Calculated properties

r2SCAN+rVV10 gives triclinic ZnRe₂O₈·4H₂O (No. 2) an absolute value of the nuclear quadrupole coupling constant of rhenium of 186 MHz and a highest pure quadrupole resonance frequency of rhenium of 51.6 MHz.
r2SCAN gives monoclinic LuYO₃ (No. 5) a Lu 5d electron count per atom (filled states) of 1.2, a centroid of the occupied Lu 5d PDOS (E_VBM = 0) of -2.30 eV, a Lu 4f electron count per atom (filled states) of 14, a centroid of the occupied Lu 4f PDOS (E_VBM = 0) of -1.47 eV, an Y 4d electron count per atom (filled states) of 1.2 and a centroid of the occupied Y 4d PDOS (E_VBM = 0) of -2.30 eV.
r2SCAN predicts that cubic ScIrSb (No. 216) (remark: metallic, and in good metals electrons carry most of the heat) has a Pugh's ductility index (B/G) of 2.42, a longitudinal sound velocity of 4.71 km s⁻¹, a shear wave velocity of 2.43 km s⁻¹, a Debye sound velocity v_D of 2.72 km s⁻¹, a Θ_D of 294 K and a minimum lattice contribution to the thermal conductivity of 0.70 W/mK.
r2SCAN predicts that tetragonal Pd₁₂Zn₃As (No. 123) has a Pd-4d N(E_F) per eV per Pd atom of 0.95, a Zn-3d N(E_F) per eV per Zn atom of 0.015, an As-4s N(E_F) per eV per As atom of 0.031 and an As-4p N(E_F) per eV per As atom of 0.36.
r2SCAN predicts that orthorhombic YFeGe₂ (No. 62) has a total magnetic moment per atom of 0.0 Bohr magnetons per atom.
r2SCAN gives tetragonal Sc₅Co₄Ir (No. 123) a total DOS at the Fermi energy calculated with SOC of 0.25 per eV per atom and a cohesive energy per atom with spin-orbit coupling (SOC) of 4.96 eV per atom.
r2SCAN predicts that hexagonal BaAuGe (No. 187) has a total DOS at the Fermi energy calculated with SOC of 0.85 per eV per atom.
r2SCAN gives monoclinic Ba₂Ca₃Ag₂ (No. 12) a total magnetic moment per atom of 0.1 Bohr magnetons per atom.